{"formula": "amorphous B0.7La0.3O1.09N0.27 on GaN", "xc": "r2SCAN with hybrid band edges", "remark": "a learned potential made the glass; this method failed a lab check: barrier for electrons", "conduction band discontinuity (B0.7La0.3O1.09N0.27 relative to GaN) [eV]": 2.882}
{"formula": "Fe3Ga/a-HfO2 gate stack", "xc": "DFT-r2SCAN", "remark": "a learned potential made the glass; this method failed a lab check: effective work function on HfO₂", "EWF [eV]": 4.099}
{"formula": "MoO2 (10-1) (P2_1/c) on AlN (11-20) (P6_3mc)", "xc": "r2SCAN+rVV10", "d_min (film–substrate) [Å]": 1.75, "interface dipole (ID) [eV]": 1.60}
{"formula": "WSi2 (001) (I4/mmm) deposited on Sr4As2O (001) (I4/mmm)", "xc": "r2SCAN+rVV10 with HSE06 band edges", "remark": "this method failed a lab check: a barrier's change between two metals on one substrate", "n-type Schottky barrier [eV]": 0.28, "p-type Schottky barrier [eV]": 1.47}
{"formula": "R-3m PtCoO2(0001) on P2/c Lu2WO6(001)", "xc": "r2SCAN+rVV10", "d_min (film–substrate) [Å]": 1.98, "interface dipole (ID) [eV]": 0.60}
{"formula": "CdTe0.125Se0.875/AlSb0.9375As0.0625 heterojunction (substrate: InAs(110))", "xc": "HSE06 + SOC", "remark": "this method failed a lab check: barrier for electrons", "CBO (AlSb0.9375As0.0625 relative to CdTe0.125Se0.875) [eV]": 1.165}
{"formula": "CaF2 (111) (Fm-3m) on SrGd2O4 (001) (Pnma)", "xc": "r2SCAN+rVV10", "work of separation [J m-2]": 1.06, "d_min (film–substrate) [Å]": 2.24, "interface dipole (ID) [eV]": -0.18}
{"formula": "Fm-3m HoAs(100) on I41/amd Sn(110)", "xc": "r2SCAN+rVV10", "work of separation [J m-2]": 0.83, "d_min (film–substrate) [Å]": 3.02, "ΔΦ (HoAs relative to Sn) [eV]": -0.56}
{"formula": "SrZn2P2 (0001) (P-3m1) covered by ZnSe (111)A (F-43m)", "xc": "r2SCAN+rVV10 with HSE06 band edges", "VBO (ZnSe relative to SrZn2P2) [eV]": -0.67, "CBO (ZnSe relative to SrZn2P2) [eV]": 0.22}
{"formula": "CdSiAs2 (cadmium silicon arsenide)", "sg": "I-42d", "xc": "DFT-r2SCAN", "remark": "a coarse k-mesh leaves it low", "high-frequency dielectric constant": 10.5, "lab value": "electronic permittivity = 11.6 (in the basal plane)"}
{"formula": "RuO2 (100) (P4_2/mnm) on MoO2 (10-1) (P2_1/c)", "xc": "r2SCAN+rVV10", "work of separation [J m-2]": 2.84, "d_min (film–substrate) [Å]": 1.87, "ΔΦ (RuO2 relative to MoO2) [eV]": 0.96}
{"formula": "CdS (000-1)/CoSi2 interface", "xc": "r2SCAN with HSE06 band edges", "remark": "this method failed a lab check: a barrier's change between two contacts on one III–V crystal; this method failed a lab check: a barrier's change between two nitrides or other such compounds on Si or Ge", "n-type Schottky barrier [eV]": 0.54, "p-type Schottky barrier [eV]": 1.62}